- Pt-Al compound PtAl2 (Fm-3m, #225), B bound to the Pt vacancy, B adjacent to 8 Al: DFT-r2SCAN lowest of the three local vibrational mode energies of B (host atoms fixed) 45 meV, B LVM energy (middle of 3 modes, fixed host) 45 meV, ħω_max of the three B modes (fixed host) 45 meV
- vanadium carbide (VC) (Fm-3m, #225), boron interstitial defect (B_i), lowest-energy site, B coordinated by 4 C and 4 V: DFT-r2SCAN (remark: run without spin, though r2SCAN would give the crystal moments) lowest of the three local vibrational mode energies of B (host atoms fixed) 86 meV, B LVM energy (middle of 3 modes, fixed host) 86 meV, ħω_max of the three B modes (fixed host) 86 meV
- zirconium carbide (ZrC) (Fm-3m, #225), interstitial boron diffusion, B in 2-fold C coordination at the rate-determining saddle point for three-dimensional diffusion: DFT-r2SCAN energy ħω of the lower of the two B modes transverse to the diffusion path (frozen lattice) 117 meV, energy ħω of the higher of the two B modes transverse to the diffusion path (frozen lattice) 133 meV